DFT results

Within r²SCAN, a (112)-oriented Fe$_{5}$CoB$_{2}$ surface in Pmmm, orthorhombic is found to have a specific surface energy of 2.6 J/m^2.
Within r²SCAN, a (011)-oriented Ni$_{3}$CuSi$_{4}$ surface in Pm, monoclinic (spin polarization neglected) is found to have a specific surface energy of 1.5 J/m^2.